free-standing Hf0.5Zr0.5O2 slab (parent phase: polar orthorhombic Pca21, orientation: (011), cation layers: 8), polar axis c, Hf and Zr in alternate planes, with 1 × (F⁻ added on the positive face and O replaced by F on the negative face) per 37 Å² cell
functional: one-shot HSE06 on r²SCAN+rVV10 orbitals and geometries
remark: not checked against measurements; the bare film is only metastable
reaction energy per pair of surface charges added to the bare film, consuming HF and releasing H2O (negative = favorable): -3.645 eV
ionization energy shift with respect to the bare film (referenced to the bulk band edge, average of both faces): 1.36 eV

free-standing ZrO2 slab (parent phase: polar orthorhombic Pca21, orientation: (011), cation layers: 8), polar axis c, at -3% biaxial strain, with 1 × (OH⁻ added on the positive face and H⁺ added on the negative face) per 36 Å² cell
functional: r²SCAN on r²SCAN+rVV10 geometries
remark: not checked against measurements; the bare film is only metastable; it may have no barrier to the lower form; only metastable
formation energy per pair of surface charges from the clean film and H2O (negative when energetically favoured): -4.221 eV